DFT results

SnZn4S5 (Imm2) by DFT-PBEsol (remark: doubtful) → average high-frequency dielectric constant 7.367, long-wavelength refractive index n∞ averaged over polarisation directions 2.714
Zr2AlN (C2/m) by DFT-PBEsol → calculated band gap Eg 0.00 eV